DFT results

HfS2Se2Sn (P3m1), Cl_{Se} (site 2 of 4), substitution level 1/16; PET-MAD-S 1.6+D3(BJ) (machine-learned potential); substitution energy: -1.05 eV
Cu6Ni (C2/m); MEAM (force field); lowest optical phonon at the zone centre (negative if imaginary): 106.9 cm⁻¹
AgCu2Al (P4mm), neutral Ag-on-Cu antisite (8-fold site), 32-atom cell; hybrid DFT (HSE06); density of states within about 0.4 eV of the Fermi level: 0.208 states/eV per atom
Al2CaPd4Y(11-20) slab (P-6m2), 6.5 Å thick film; DFT (PBEsol); work function: 3.82 eV
AsRhTe, (001)-oriented film, t ≈ 12 Å, outermost As atoms replaced with P; WC; ionization potential: 4.87 eV
CoFe4Ge2 (R-3m), neutral V_{Ge}, simulation box of 28 atoms; hybrid DFT (HSE06) (remark: doubtful); net spin moment of the cell: 52.31 μB
SSe3Sn2 (Cm); r²SCAN+rVV10; calculated smallest direct gap: 1.221 eV
Ba2MgAg2 (P4/mbm), Li substituting for Mg, 1 in 6; DFT (PBEsol); density of states within about 0.4 eV of the Fermi level: 0.704 states/eV per atom